## M'-YTaO4 (space group P2/c), +4.5% shear strain between [010] and [100]
HSE06 results
lowest optical phonon at the zone centre (negative if imaginary): 113.4 cm⁻¹

## Sc<sub>4</sub>Au<sub>3</sub>Cd (space group R-3m), at 3 GPa
MACE-MPA-0 (machine-learned potential) results
lowest optical phonon at the zone centre (negative if imaginary): 29.92 cm⁻¹